First-principles data

RPBE on r²SCAN+rVV10 geometries gives one Sb atom on free-standing pristine hexagonal bilayer SiO2 (remark: the same calculation in r2SCAN+rVV10 missed its lab check) a binding energy at the most stable site, relative to the free atom (positive = bound) of -0.11 eV.

scalar-relativistic Hartree-Fock gives an isolated pair of neutral Zn and Au atoms (lowest electronic state found, relative to the separate atoms) (remark: not checked against measurements) an interaction potential at an internuclear distance of 0.35 Å of 8247.2 eV, an interaction potential at an internuclear distance of 0.4 Å of 5626.9 eV, an interaction potential at an internuclear distance of 0.45 Å of 3971.4 eV, an interaction potential at an internuclear distance of 0.5 Å of 2857.1 eV, an interaction potential at an internuclear distance of 0.6 Å of 1500.1 eV and an interaction potential at an internuclear distance of 0.7 Å of 827.5 eV.

B2GP-PLYP-D3(BJ)//ωB97X-D3(BJ) gives the electron-induced dipolar dissociation of gaseous TaBr₂ into Br⁻ and TaBr⁺ (remark: not checked against measurements; a ground state's spin is unsure) a thermochemical threshold at 0 K of 8.62 eV.

r2SCAN gives a Ga atom (bonded to 4 O; 3.73 Å from the defect) at interstitial H (charge -1; as H on metal; nearest metals Zn at 1.8 Å, In at 1.9 Å, Zn at 2.8 Å, Ga at 3.0 Å and Zn at 3.2 Å) in amorphous oxide with a metal composition of In:Ga:Zn = 1:2:1 (remark: not checked against measurements; a learned potential made the glass; usually not the lowest form at this charge; includes a lasting rearrangement of the glass; without the cell's charged background, about 0.2 eV higher per unit of positive charge; with the core hole its sign may differ) an initial-state ΔBE(Ga 1s) vs. the Ga mean in the defect-free film of -0.50 eV and an initial-state chemical shift of the Ga 1s XPS binding energy from the same atom's defect-free value of -0.30 eV.

scalar-relativistic CCSD(T) gives the Y + Ru system (two neutral atoms in free space) (lowest-energy state found, with respect to the isolated atoms) (remark: not checked against measurements) an interaction potential at an internuclear distance of 1 Å of 183.0 eV, an interaction potential at an internuclear distance of 1.1 Å of 109.4 eV, an interaction potential at an internuclear distance of 1.2 Å of 64.98 eV, an interaction potential at an internuclear distance of 1.3 Å of 37.57 eV, an interaction potential at an internuclear distance of 1.4 Å of 20.47 eV and an interaction potential at an internuclear distance of 1.5 Å of 9.879 eV.

a collision-limit estimate on ωB97M-V//PBE0-D3(BJ) predicts that the gas-phase reaction GeCl3(hmds) → GeCl3 + hmds (hmds: bis(trimethylsilyl)amido) (remark: not checked against measurements) has a log10 of the upper limit to the high-pressure-limit rate constant (s⁻¹) at 200 °C of -19.2, a log10 of the upper limit to the high-pressure-limit rate constant (s⁻¹) at 300 °C of -12.1 and a log10 of the upper limit to the high-pressure-limit rate constant (s⁻¹) at 400 °C of -7.2.

rev-vdW-DF2 gives the band of the antisymmetric Ge-H stretch of GeH3 bonded to Ge (2 modes per cell) at the reacting site before the step GeH3* → GeH* + H2(g) (at two bonded surface atoms (Ge-GeH3 and Ge-H)) on otherwise H-saturated Ge(110) surface (computational cell 1.4 nm² in area) (remark: not checked against measurements) an IR intensity per cell with the field normal to the surface of 0.7 km/mol.

harmonic transition-state theory on optB88-vdW//rev-vdW-DF2 gives iodine transfer from adsorbed SiFI₃ to the Si-terminated (101̄1) surface of hexagonal MoSi₂ to form adsorbed SiFI₂ (remark: the same calculation in rev-vdW-DF2 missed its lab check on barriers) a log10 of the forward rate constant in s⁻¹ at 200 °C of 6.1, a log10 of the forward rate constant in s⁻¹ at 300 °C of 7.3, a log10 of the forward rate constant in s⁻¹ at 400 °C of 8.1 and a base-10 logarithm of the reactive sticking coefficient at 300 °C of -3.3.

scalar-relativistic PBE0 predicts that the S + Cl system (two neutral atoms in free space) (lowest-energy state found, with respect to the isolated atoms) (remark: not checked against measurements) has an interaction potential at an internuclear distance of 0.45 Å of 904.2 eV, an interaction potential at an internuclear distance of 0.5 Å of 673.8 eV, an interaction potential at an internuclear distance of 0.6 Å of 402.9 eV, an interaction potential at an internuclear distance of 0.7 Å of 260.5 eV, an interaction potential at an internuclear distance of 0.8 Å of 175.1 eV and an interaction potential at an internuclear distance of 0.9 Å of 116.9 eV.

r²SCAN+rVV10 predicts that butanal adsorbed on TiN(111), with a full layer of O in the places of the next N (adsorbed as the whole molecule, 1.08 per square nanometre) (remark: an idealized termination; a bond of the surface opens) has a sum of the net atomic Bader charges over the adsorbate of -0.06 e and an adsorbate-induced work function change of -2.15 eV.

transition-state theory on optB88-vdW//r²SCAN+rVV10 predicts that the reaction O-[C3H9Si]* + Hf(OiPr)4 → O-Hf(OiPr)3* + [C3H9Si]OiPr (Hf(OiPr)4 = tetraisopropoxohafnium) at a full inhibitor layer of (dimethylamino)trimethylsilane (bound by SiMe3(NMe2) + H* → SiC3H9* + C2H7N; 2.8 per nm²) on a-SiO₂ with a surface OH coverage of 4.1 per nm² (1.45 nm² supercell, gas pressure 10 Pa) (remark: not checked against measurements; an unconfirmed saddle; one patch of a glass that a learned potential made; the slab has a lower form; with estimated vibrations) has a log k (base 10, k in s⁻¹) for the surface reaction from the adsorbed state at 250 °C of -10.2.

LAK on r²SCAN geometries gives an O atom (bonded to 2 Ga at 1.77 to 1.80 Å) in Ga₂O₃ (amorphous) (pristine, quenched model 4) (remark: such values missed their lab check; a learned potential made the glass) a ¹⁷O quadrupolar coupling constant C_Q of -4.07 MHz.

LC-ωPBE-D3(BJ)/SMD//B3LYP-D4 gives the aqueous cleavage of the Ge-O bond of GeF3-OSiH3 (a cluster model of SiGe's oxide) by HF2⁻ (3 further explicit waters, etchant at 1 mol/L, associative path) (remark: this method missed its lab check; in ωB97M-V/SMD it lies below a neighboring minimum, so is no barrier from that side) a TS3 free energy referenced to the free reactants (H transfer, 25 °C) of -80.2 kJ mol⁻¹.

r2SCAN predicts that the 18 non-hydroxyl O atoms (those within 4 Å of the defect) at an O vacancy holding two H (charge +2; as one H on metal and a hydroxyl; the missing O was bonded to 1 In, 1 Ga and 2 Zn; nearest metals Zn at 1.7 Å, Ga at 2.0 Å, Zn at 2.1 Å, In at 3.0 Å and Ga at 3.4 Å) in amorphous oxide with a metal composition of In:Ga:Zn = 3:1:2 (remark: not checked against measurements; a learned potential made the glass; includes a lasting rearrangement of the glass; without the cell's charged background, about 0.2 eV higher per unit of positive charge) has a mean initial-state O 1s core-level shift (CLS) in binding energy vs. the same atoms without the defect of -0.05 eV.

r²SCAN ΔSCF predicts that the (S_Si–As_Si) defect complex in c-silicon (charge +1, atom: S with 3 Si at 2.27 to 2.28 Å, part of the defect) (remark: such values missed their lab check, which had only other elements; one k-point can split like atoms by about 0.3 eV) has an initial-state S 2p binding-energy shift with respect to the S_Si defect with charge 0 of -0.18 eV.

ωB97X-D3(BJ) gives the reactant complex of the gas-phase abstraction Ir(EtCp)(cod) + CH3 → Ir(cyclo[CH2CH2CHCHCH2CHCHCH])(EtCp) + CH4 (doublet; cod: 1,5-cyclooctadiene) a S − S(separated reactants) at 298 K and 1 bar of -100.9 J/(mol K), a total Hirshfeld charge of the reactant 1 fragment of 0.00 e and a net spin population on the first reactant fragment of 0.02.

ωB97M-V//ωB97X-D3(BJ) predicts that gaseous Mo(NH2)2 (name: diamidomolybdenum) (remark: not checked against measurements) has a first vertical ionization energy of 7.19 eV, an adiabatic ionisation potential (AIP) of 6.84 eV, an electron affinity (vertical) of 0.45 eV, an adiabatic electron affinity of 0.54 eV and an anion vertical detachment energy of 0.54 eV.

rev-vdW-DF2 predicts that the reaction Al(N(CH3)2)(CH3)* → Al(N(CH3)2)* + CH3* on W(110) has a dTS(Al-C), breaking bond of 2.53 Å, a magnitude of the TS imaginary frequency with the slab atoms held fixed of 176 cm⁻¹, a Bader charge on the adsorbate in the transition state (net) of -0.03 e and a ZPE difference between transition state and initial state of -0.04 eV.

r2SCAN predicts that Sn substituted at the Ta position in non-crystalline Ta₃₆Si₁₄N₅₀ (average over sites) (remark: a learned potential made the glass) has a q_Bader(Sn) of 1.16 e, a QTAIM atomic volume of Sn of 14.8 Å3, a local moment on the Sn atom of 0.0 Bohr magnetons and a distance between Sn and the closest atom of 2.15 Å.

ωB97X-D3(BJ) gives gaseous BCl3(thf)⁺ (doublet, cation of: trichloro(tetrahydrofuran)boron) a maximum Hirshfeld Nα − Nβ on one Cl atom of 0.51 and a Hirshfeld spin population on the tetrahydrofuran ligand of 0.00.

optB88-vdW//rev-vdW-DF2 gives the reaction BH2OC(CH3)(CHC(CH3)(O))* → acac* + BH2* on Rh(111) (acac: acetylacetonate) (remark: not checked against measurements) a reaction energy with each species adsorbed separately of 0.04 eV.

rev-vdW-DF2//r²SCAN+rVV10 gives the reaction Hf(NMe2)4 → C8H23HfN4* + H* (by C-H scission; Hf(NMe2)4 = tetrakis(dimethylamido)hafnium) at a full inhibitor layer of thiophene (bound by thiophene → C4H3S* + ½ H2; 4.7 per nm²) on clean copper (111) surface (1.48 nm² of surface per supercell) (remark: not checked against measurements; an unconfirmed saddle; the inhibitors move aside, over an unknown barrier) a ΔE‡ relative to the separated reactants of 1.49 eV and a ΔE‡ (from the adsorbed state) of 1.96 eV.

r²SCAN ΔSCF gives Al on Si's site next to C on N's site in beta-Si3N4 in P63/m (charge 0, on the N site with 3 Si at 1.73 Å, atom: N with 2 Si at 1.66 to 1.68 Å and 1 Al at 1.82 Å, 1.8 Å from the defect) (remark: such values missed their lab check) a N 1s core-level shift relative to the same site in the perfect crystal of -0.99 eV, a N 1s XPS chemical shift vs. the mean of all nitrogen sites in the defect-free crystal of -0.88 eV, a N 1s initial-state CLS vs. the equivalent site in defect-free bulk of -1.05 eV and a final-state term of the N 1s CLS (referenced to the equivalent site in the defect-free bulk) of 0.06 eV.

r²SCAN+rVV10 predicts that rutile TiO₂ codoped with 1 Er_Ti and 1 Ta_Ti per 8 f.u. (minimum-energy configuration among those examined, no residual stress, sp. gr. Cm, rutile parent-cell axes (a ≤ b)) (remark: not checked against measurements) has a unit-cell dimension a of 4.678 Å, a unit cell parameter b of 4.678 Å, a cell parameter along the c axis of 3.030 Å, a Vf.u. of 33.14 Å3 and a greatest deviation of any interaxial angle from 90° of 1.6 degrees.